First-principles data

Calculations on Mg(H₂PO₄)₂·2H₂O (P2₁/c) with GW (G0W0 from r²SCAN) yield a theoretical Eg of 9.57 eV.
With HSE, we obtain for Al2 Ba1 H8 (R-3m) a theoretical Eg of 4.84 eV.